Calculated properties

We ran r2SCAN+D3(BJ)-ATM on AsGa2P [Pmn2_1] and found that its E_f is -0.48 eV atom⁻¹.
We ran GFN1-xTB (tight binding) on SnSi7 [P-43m] (+1.5% uniaxial strain along [110], other dimensions held) and found that its E_strain is 2.219 meV per atom and its tension-positive uniaxial stress is 2.050 GPa.
When fcc rhodium is calculated with CHGNet 0.3.0 (machine-learned potential), the polycrystalline shear modulus in the Voigt-Reuss-Hill approximation is 55.89 GPa, the VRH-averaged elastic modulus E is 154.9 GPa, the single-crystal elastic constant C11 is 272.8 GPa, the single-crystal elastic constant C12 is 203.5 GPa, the single-crystal elastic constant C44 is 77.03 GPa and the Poisson's ratio from the Hill-averaged bulk and shear moduli is 0.386. Experiment gives Rh (Fm-3m) a shear modulus of 147 GPa (fcc, 298 K, annealed), a Young's modulus of 380 GPa (fcc, sample of hardness 135 HB), a C11 of 413 GPa (fcc, 300 K), a C12 of 194 GPa (single crystal), a C44 of 184 GPa (single crystal) and a Poisson's ratio of 0.26 (fcc).
When Ge3Si3Sn2 [Cm] (under uniaxial strain of -0.8% in the [001] direction) is calculated with GFN1-xTB (tight binding), the V/N is 24.9 A^3/atom.
We ran DFT (PBEsol) on Ga [Cmce] (+1% uniaxial strain along [010]) and found that its calculated E_gap is 0.00 eV. Experimentally, unstrained Ga (Cmce) has a band gap of 0 eV (a metal, no gap).
When AlN4Sc2Y [Cm] (biaxially strained by +1.5% in the (100) plane, cell otherwise fixed) is calculated with r2SCAN+rVV10, the harmonic average of the effective mass of holes over crystal directions is 0.472 m₀.
When C4MoNbTa2 [R3m] (cell parameters taken from Hf2NbMoC4) is calculated with optB88-vdW, the average DOS within approximately ±0.2 eV of the Fermi level is 0.395 states/eV per atom.
We ran DFT (LDA) on NiAg3 [P4/mmm] (-1.5% uniaxial strain along [110]) (remark: doubtful) and found that its average DOS within approximately ±0.2 eV of the Fermi level is 0.537 states/eV per atom.
When InAl3 [P-6m2] is calculated with DFT (LDA), the lowest q = 0 optical phonon frequency ν_opt (minus sign if imaginary) is 32.68 1/cm.
When Mn2O7Ta2 [Fd-3m] (biaxial ε∥ = +1.6%, (001) plane) is calculated with hybrid DFT (HSE06) (remark: not the ground state), the calculated E_gap is 3.25 eV.
We ran GW (G0W0 from PBE) on cubic cesium lead bromide (biaxial ε∥ = -1%, (111) plane) and found that its calculated min. direct gap is 2.767 eV.
When a 2D form of tantalum disulfide is calculated with DFT (PBEsol) (remark: without LO-TO splitting), the highest phonon wavenumber at q = 0 (without LO–TO splitting) is 377 1/cm.
We ran DFT (PBE) on Cu7InO4 [C2/m] (biaxial ε∥ = +1.2%, (001) plane) and found that its average electron effective mass is 0.25 m₀.
When AsGa3P2 [P3m1] is calculated with r2SCAN+D3(BJ), the E_f is -0.48 eV atom⁻¹.
We ran HSE06@PBE on Br3Cs2I3Sn [R3m] (biaxial ε∥ = +1%, (11-20) plane) and found that its calculated E_gap is 1.42 eV. When unstrained Br3Cs2I3Sn (cubic, Fm-3m) is measured, the band gap is 1.43 eV.
When a 2D form of cadmium oxide is calculated with MACE-MPA-0 (machine-learned potential), the in-plane ⟨Y2D⟩ is 92.66 N/m.